formula, system, theory, remark, thermochemical reaction threshold ΔE(0 K) [eV]
gas-phase dissociative electron attachment e⁻ + ZrCl(NMe2) → ZrCl + NMe2⁻, -, PBE0-D3(BJ)//ωB97X-D3(BJ), not checked against measurements; a ground state's spin is unsure, 3.51
gas-phase dissociative electron attachment e⁻ + Ga(MeCp)Me → Ga(MeCp) + CH3⁻, -, r2SCAN-D4//ωB97X-D3(BJ), not checked against measurements, 0.43
dissociative electron attachment to gas-phase MoF4(OH) forming OH⁻ and MoF4, -, ωB97M-V//ωB97X-D3(BJ), not checked against measurements, 1.56
gas-phase dissociative electron attachment e⁻ + Ni(CO)(N2) → Ni(N2)⁻ (as loosely held pieces) + CO, -, B2GP-PLYP-D3(BJ)//ωB97X-D3(BJ), not checked against measurements; the double hybrid and the other functionals disagree, 3.08
the gas-phase dissociative ionization e⁻ + Zr(OH)3 → Zr(OH)2⁺ + OH + 2 e⁻, -, CCSD(T)//ωB97X-D3(BJ), not checked against measurements, 11.94
gas-phase dissociative ionization e⁻ + GaCl2(OMe) → GaCl(OMe) + Cl⁺ + 2 e⁻, -, B2GP-PLYP-D3(BJ)//ωB97X-D3(BJ), not checked against measurements, 17.07
gas-phase ion-pair formation e⁻ + Mo(acac)2 → Mo(acac)⁺ + acac⁻ + e⁻, acac: acetylacetonato, r2SCAN-D4//ωB97X-D3(BJ), not checked against measurements, 8.07
dipolar dissociation (DD) channel e⁻ + BeI2 → I⁻ + [BeI]⁺ + e⁻ (gas phase), -, PBE0-D3(BJ)//ωB97X-D3(BJ), not checked against measurements, 9.33